Task: estimate the PBEsol result for GaAlB2P4 (space group Amm2).
Answer: mean atomic volume 15.6 Å^3/atom

Q: What does PBEsol give for WRu3 (space group Pmmn)?
A: The density of states N(E) averaged over approximately E_F ± 0.2 eV is 0.976 states/eV per atom, the VRH shear modulus G is 182.0 GPa, the E_VRH is 463.2 GPa, the relative total energy (P63/mmc phase taken as zero) is 15.77 meV atom⁻¹, the Hill-averaged Poisson ratio is 0.273 and the longitudinal wave speed c_L in a polycrystal is 6.325 km/s.